formula	space group	theory	formation energy from the elements [eV per atom]
orthorhombic Cm₃NiPd₂	Pnma	DFT (r2SCAN)	-0.63